First-principles data

rev-vdW-DF2 run on SiH2I2 on the Sc/Si-terminated ScSi(010) surface (c < a < b setting) (remark: this method missed its lab check on binding energies; an adsorbate has partly split; some starts fell apart, so it may be short-lived) finished: harmonic free energy of adsorption at 10 Pa (200 °C) = -1.98 eV, harmonic free energy of adsorption at 10 Pa (300 °C) = -1.72 eV, harmonic free energy of adsorption at 10 Pa (400 °C) = -1.47 eV
binary-encounter-Bethe (BEB) theory on Hartree-Fock orbitals with an ωB97M-V threshold run on gaseous RuOBr3, name: tribromooxoruthenium (remark: not checked against measurements) finished: total electron-impact ionization cross section at 10 eV = 0.0203 Å², total electron-impact ionization cross section at 12 eV = 0.390 Å²